First-principles data

C$_2$OTi$_4$ (space group No. 12), (001) face, t$_{film}$ = 9.2 Å by BEEF-vdW → density of states within about 0.2 eV of the Fermi level 0.789 states/eV per atom
CaTiF6 (space group C2/m), (100) surface, 12.3 Å film by DFT-PBEsol → electron affinity 4.6 eV
InNi$_2$Sn$_2$, (100) thin film, ~9 Å thick ({100} of the parent tetragonal lattice) by DFT-r2SCAN → density of states within about 0.2 eV of the Fermi level 0.428 states/eV per atom
2H-S$_2$Ta, Pb replacing Ta (PbTa), 1/8 substitution by DFT (LDA) (remark: doubtful: the cells may differ in a second way, such as a distortion that only some of them made, so their differences needn't come from the stated change) → density of states within about 0.4 eV of the Fermi level 0.630 states/eV per atom
AgMo$_3$ (space group No. 65), (010) face, t$_{film}$ = 4.3 Å by r²SCAN+rVV10 → surface energy 2.4 J/m2
KNa$_2$O$_4$V (space group No. 121) by DFT-HSE06 → theoretical band gap 5.7 eV
orthorhombic Se$_2$Si, vanadium replacing Si, 1/12 substitution by vdW-DF2 → net spin moment of the cell 1 μB, largest spin moment on one atom 1.054 μB
Co$_3$Ir$_3$La$_2$Rh$_4$ (space group No. 44) by DFT-PBEsol → mean distance from Co to its 8 nearest neighbours 2.562 Å
Au$_3$Cu$_2$ (space group No. 69) by DFT-HSE06 → density of states within about 0.4 eV of the Fermi level 0.229 states/eV per atom
Ge$_2$I$_6$Mg (space group No. 12), nanosheet, 2 layers thick by r²SCAN+rVV10 → electron affinity 3.4 eV
RhTi$_3$Zn$_2$ (space group No. 99) by r²SCAN+D3(BJ) → volume 15 Å³/atom
FeLa$_2$RuSi$_4$ (space group No. 38), (010) face, t$_{film}$ = 4.2 Å by DFT-r2SCAN → work function 3.6 eV
LaMg$_8$ (space group No. 139), (110) face, t$_{film}$ = 20.3 Å by DFT-r2SCAN → surface energy 0.8 J/m2
ReGa3 (space group P42/mnm), (100) surface, 12.9 Å film by BEEF-vdW → density of states within about 0.2 eV of the Fermi level 0.513 states/eV per atom
AgF$_6$V (space group No. 12), (100) face, t$_{film}$ = 11.8 Å by DFT-PBEsol → ionization potential 7.4 eV
AlAs$_2$In$_4$Sb$_3$ (space group No. 44), (100) face, t$_{film}$ = 4.4 Å by DFT-HSE06 → theoretical band gap 1.6 eV